DFT results

InGaZnO<sub>4</sub> (amorphous), Ga atom (bonded to 4 O at 1.79 to 1.96 Å), non-defective cell, melt-quench realization 4 by LAK on r2SCAN geometries (remark: such values missed their lab check; a learned potential made the glass) → ⁷¹Ga QCC (C_Q) 26.6 MHz